[r2SCAN+U] SrMnPuO6 (space group P-31c): magnitude of C_Q(Mn) = 9.42 MHz, highest NQR transition frequency for Mn = 2.67 MHz, V_zz(O) = 6.66 ×10²¹ V/m², quadrupole asymmetry parameter for oxygen = 0.93, magnitude of C_Q(O) = 4.12 MHz, highest NQR transition frequency for O = 1.10 MHz
[r2SCAN+rVV10] Fr₂I₆Th (space group Fm3̄m, No. 225): thorium 6d occupation number per atom = 2.3, thorium 5f occupation number per atom = 0.7, occupied Th 5f band centre relative to the VBM = -0.73 eV, iodine 5p occupation number per atom = 5.4, occupied I 5p band centre relative to the VBM = -1.19 eV
[r2SCAN] BaCaGa₄Pt₂ (space group Amm2, No. 38): L* value = 78, a* (CIELAB colour) = 3, CIELAB yellow-blue coordinate b* = 8, C* = 8
[r2SCAN] CaHg2CdF8 (space group I-4m2): effective mass of electrons = 0.46 m₀
[r2SCAN] cubic perovskite BaRuO3 (space group Pm-3m): average Ba Bader charge = 1.59 e, average Ru Bader charge = 1.82 e, average O Bader charge = -1.14 e
[r2SCAN] IrPdSi₄Y₂ (space group Amm2, No. 38): absorption cross section per particle volume (C_abs/V) for a small sphere immersed in water, 400 to 700 nm = 19 μm²/μm³, absorption cross section per particle volume (C_abs/V) for a small sphere immersed in water, 700 to 1350 nm = 7.0 μm²/μm³
[r2SCAN shifted to the HSE06 gap] Li₄MoO₅ (space group P1̄, No. 2): refractive index n at 35° from [010] (λ = 589 nm) = 2.10, n(589 nm) at 35° from c = 2.20, 589 nm refractive index along an indicatrix axis inclined at 34° to a = 2.28
[r2SCAN] O₈RbSbV₂ (space group C2/m, No. 12): minimum V–O interatomic distance = 1.61 Å, minimum Sb–O interatomic distance = 1.97 Å, minimum Rb–O interatomic distance = 2.98 Å